Simulation summary

[r2SCAN+rVV10] initially bare Cu(110), after adsorbing 11.2 Br per nm², 0.72 nm² cell (remark: a rebuilt layer, which a real surface needn't reach; from a provisional projection): average back-bond ICOHP to Cu before surface modification (bonds that stay intact, surface Cu that receives 1 added Br) = -0.84 eV, back-bond strength as mean ICOHP after modification, intact Cu–Cu bonds of surface Cu bonded to 1 added Br = -0.83 eV